DFT results

PBEsol+DMFT run on Ti2NbZr3Ge4 in Amm2, biaxial ε∥ = +1.6%, (100) plane finished: largest lasting moment of a d shell in the paramagnet = 0.276 μB, largest instantaneous moment of a d shell = 1.749 μB, mass enhancement of the quasiparticles = 1.144
PET-MAD-S 1.6 (machine-learned potential) run on SrNa2SiTe4 in I222 finished: energy of formation = -0.99 eV/atom
DFT (LDA) run on Zn3CoLa in Pm-3m, under an applied pressure of 5 GPa finished: density of states within about 0.2 eV of the Fermi level = 0.763 states/eV per atom, largest spin moment on one atom = 0.000 μB
MN12-SX run on AgS in C2/c finished: calculated band gap = 0.00 eV